Simulation summary

[transition-state theory on HSE06-D3(BJ)//r2SCAN+rVV10] Si(001) surface with a 2×1 surface unit cell and H termination, reaction AsH3(g) + H* → AsH2* + H2(g) (exchange with a surface group; the two bonds swap partners) at a surface Si atom, in-plane supercell area 2.36 nm² (remark: not checked against measurements): log k (base 10, s⁻¹) referenced to the adsorbed state, T = 800 °C = 2.7
[HSE06 ΔSCF on r2SCAN geometries] amorphous In-Ga-Zn oxide (In:Ga:Zn = 3:2:1), O atom (neighbours Ga at 1.81 Å (which has 4 O), In at 2.10 Å (5 O), In at 2.18 Å (5 O), In at 2.61 Å (6 O)), defect-free, quenched sample 1 (remark: not checked against measurements; a learned potential made the glass): O 1s BE shift vs. mean O BE of the defect-free film = 0.16 eV
[r2SCAN ΔSCF on r2SCAN+rVV10 geometries] Mo(110)-(2×1)-O (θ = 1/2, 3-fold hollow sites), O atom (bonded to C, and to 2 Mo of the surface) of intact adsorbed acetone, 0.89 nm⁻² coverage (remark: not checked against measurements): core-level O 1s binding-energy shift (relative to O bonded to C in gaseous acetone, after adding the adsorbate-free surface's work function) = -0.02 eV, initial-state part of the O 1s shift (relative to O bonded to C in gaseous acetone, after adding the adsorbate-free surface's work function) = 3.65 eV, final-state (screening) part of the O 1s shift (relative to O bonded to C in gaseous acetone, after adding the adsorbate-free surface's work function) = -3.67 eV
[r²SCAN] interstitial hydrogen in amorphous indium gallium zinc oxide (In:Ga:Zn = 1:3:2), defect charge +1, OH group bound through O to two Zn (2.03, 2.23 Å) and one In (2.11 Å), next-nearest O at 2.35 Å from H (remark: a learned potential made the glass; this method's wavenumbers just missed their lab check): O-H stretching mode frequency (harmonic) = 3715 1/cm, O–H distance = 0.967 angstrom, Bader charge of the hydrogen atom = 0.56 e
[PBE0-D3(BJ)//ωB97X-D3(BJ)] gas-phase reaction Hf(CH3O)(MeCp)2(CH3) + Si(NH2)4 → Hf(NHSi(NH2)3)(MeCp)2(CH3) + CH3OH, second reactant: a molecular model of an amino group; surface modeled: silicon nitride (remark: not checked against measurements): singlet TS enthalpy relative to isolated reactants (T = 298 K) = 52.9 kJ/mol
[ωB97M-V//ωB97X-D3(BJ)] the gas-phase dissociation SiH(NiPr2)⁺ → SiH + NiPr2⁺ (rearranged) (remark: not checked against measurements): 0 K dissociation energy = 1.41 eV
[r²SCAN] rutile SnO2 (space group P4_2/mnm), point defect Ti_i (remark: the spin is unsure; a lower state may be missing): number of unpaired electrons per defect of charge +4 = 0.0, number of unpaired electrons per defect of charge +3 = 1, local magnetic moment on the Ti atom in charge state +3, within its PAW sphere = 0.71 μ_B
[HISS] an O vacancy near the interface of amorphous SiO2 on amorphous InGaZnO4, 3.3 Å into the amorphous InGaZnO4 from interface 1, at a site bonded to 1 Ga + 1 In + 2 Zn (remark: one site in one model; the glass itself may hold the carrier; includes a wider rearrangement of the stack; not converged with the cell's size; a lower structure may be missing; the same calculation in HSE06 missed its lab check): E(+2/0) − EV, with EV of amorphous InGaZnO4 = 3.47 eV
[scalar-relativistic r2SCAN] isolated neutral Pt atom, lowest-energy spin-unrestricted solution found: highest occupied orbital energy = -5.53 eV
[r2SCAN+rVV10] Cu_5/β-Si3N4(0001) (bare surface), unreacted on the surface (remark: this method missed its lab check; the surface is metastable, as it has a lower form): energy of the heaped or upright form less the flat-lying form = 0.44 eV
[LAK on r2SCAN geometries] amorphous Ga-Zn-O with Ga:Zn = 1:2, Ga atom (with a share of the trapped electrons; neighbours O at 1.88, 1.89 and 1.96 Å; nearest metal Zn at 2.46 Å; 2.29 Å from the defect) at interstitial H (charge -1; as a hydroxyl; nearest metals Ga at 2.3 Å, Zn at 2.3 Å, Zn at 2.4 Å, Zn at 2.6 Å and Zn at 2.7 Å) (remark: such values missed their lab check; a learned potential made the glass; metals trap two of the electrons, and in HSE06 such forms are almost never as stable as charge +1; includes a lasting rearrangement of the glass): NQCC C_Q for Ga-71 = -22.0 MHz, quadrupole asymmetry parameter η = 0.79
[r2SCAN-D4//ωB97X-D3(BJ)] reaction SiHClBrI(g) → SiHClBr(g) + I(g) (remark: not checked against measurements): bond dissociation energy at 0 K = 2.99 eV
[LDA] Pca2₁ ZrO2 with 3.12% Nb on cation sites and 1.56% N on anion sites, no applied stress, one SQS realization with cell contents Zr31NbO63N (remark: not checked against measurements): ε∞ (mean) = 5.62
[HSE06 on r2SCAN+rVV10 geometries] tetragonal (P42/nmc) ZrO2 with uncompensated vacancies on 1.56% of the O sites, clamped to the polar phase's (001) plane at 0% biaxial strain, in its own lowest orientation, Zr32O63 cell (remark: not checked against measurements): computed E_gap (counting any defect levels) = 2.27 eV
[r2SCAN+rVV10] antipolar Pbca-Hf0.5Zr0.5O2 with 9.38% of the host cations replaced by cerium, no applied stress, one SQS realization with cell contents Zr15Hf14Ce3O64 (remark: not checked against measurements): energy relative to the polar orthorhombic Pca2_1 phase = -10.7 meV per formula unit
[r2SCAN ΔSCF on r2SCAN+rVV10 geometries] hydroxylated α-Al2O3(0001) termination with 15.3 μ-OH/nm², C atom (in C4H12N2Zr; bonded to 3 H and N; one of 4 alike) of the adsorbed product of the step O-H* + O-Zr(NMe2)3* → (O)2Zr(NMe2)2* + HNMe2 (earlier: Zr(NMe2)4 binds at O-H and loses NMe2 as HNMe2), 0.73 nm⁻² coverage (remark: its lab check passed, but had no case like this; the product may have lower forms): C 1s XPS peak position on a binding-energy scale zeroed at the adsorbate-free surface's vacuum level and calibrated with one measured line = 289.78 eV
[rev-vdW-DF2 on r2SCAN+rVV10 geometries] one Sn atom on free-standing monolayer h-BN with a single B vacancy (remark: not checked against measurements; the path didn't fully converge; leaving the opening costs more): trans-sheet penetration energy barrier measured from the as-landed position = 3.74 eV
[RPBE-D3//r2SCAN+rVV10] SiMe3(NMe2) adsorbed on α-quartz SiO2(0001) with 9.7 geminal silanols per nm², adsorbed without dissociation, 0.70/nm² (remark: the same calculation in r2SCAN+rVV10 missed its lab check): ΔE_ads (negative means binding) = -0.73 eV
[r2SCAN+rVV10] amorphous Si4O5N2, reaction Si-O + H2O → Si-OH + H-O of one molecule with one Si-O bond, at one 1.64 Å bond picked for a low transition state, with the attacked Si bonded to 3 O and 1 N, and the leaving O to 2 Si at an angle of 94° to the bond, in the product (remark: a learned potential made the glass): Bader charge on Si at the site of attack = 3.21 e, QTAIM charge of the leaving O atom = -1.48 e, atoms-in-molecules (AIM) net charge of the molecule's oxygen = -1.46 e, net Bader charge on the transferring H = 0.66 e
[PBEsol] cubic diamond (C), point defect Hf_i, at the lowest point of the migration energy curve (remark: a rival form or path lies close; the same calculation in r2SCAN missed its lab check): P_min (q = 0), lowest principal value of the elastic dipole tensor Pij (P > 0 for expansion) = 30.6 eV, P2 (q = 0), elastic dipole tensor eigenvalue with P1 ≤ P2 ≤ P3 (positive for expansion) = 84.4 eV, largest eigenvalue of the defect force-dipole tensor at charge 0 (positive when the defect expands the lattice) = 104.0 eV
[ωB97M-V/SMD//B3LYP-D4] second intermediate in the aqueous cleavage of the Ti-O bond of Ti(OH)3-OSi(OH)3 (a cluster model of a silicate of Ti) by HF, 3 further explicit waters, etchant at 1 mol/L, a path on which the metal first binds the new group; at this point: with the bond whole and a new group other than water on the metal: bond order (Wiberg) of the Ti–O linkage to the departing fragment = 0.32, intrinsic atomic orbital partial charge on the central titanium atom = 1.47 e, charge of the departing O atom in the intrinsic atomic orbital basis = -0.87 e, WBI(Ti–F, new bond) = 0.66
[HSE06] interstitial H near the interface of amorphous HfO2 on amorphous SiO2, 5.5 Å into the amorphous HfO2 from interface 2, bonded to 1 O at charge +2, bonded to 3 Hf at charge -1 (remark: one site in one model; a metastable level; the H stays a proton, with its electrons on the stack's own atoms; this method missed its lab check): E(0/-1) − EV, with EV of amorphous HfO2 = 2.72 eV, conduction band minimum of amorphous HfO2 minus the (0/-1) charge transition level = 2.84 eV, E(0/-1) − EV, with EV of amorphous SiO2 = 3.27 eV, conduction band minimum of amorphous SiO2 minus the (0/-1) charge transition level = 4.20 eV
[r2SCAN ΔSCF] (010)-oriented monoclinic HfO2 between (110)-oriented tungsten electrodes with an additional 5.6 oxygen atoms per square nanometre, added O atom (bonded to 1 Hf at 2.00 Å and 2 W at 2.03 to 2.09 Å; 1.5 Å into the monoclinic HfO2(010) from the electrode's outer plane) at interstitial O (1.5 Å into the monoclinic HfO2(010) from the electrode's outer plane) in a stack (remark: atoms' shifts narrowly missed their lab check; one small model of the interface; the shift's zero is unsure by a few tenths of an eV): binding-energy shift of the O 1s photoelectron line from its mean position in defect-free m-HfO2(010) at 3–5.5 Å from the metal = -0.74 eV
[binary-encounter-Bethe (BEB) theory on Hartree-Fock orbitals with an ωB97M-V threshold] gaseous ReOF3, name: trifluorooxorhenium (remark: not checked against measurements; Hartree-Fock's electronic state may differ from DFT's): total electron-impact ionization cross section at 100 eV = 7.56 Å², total electron-impact ionization cross section at 200 eV = 7.03 Å², total electron-impact ionization cross section at 500 eV = 4.68 Å², total electron-impact ionization cross section at 1000 eV = 2.99 Å²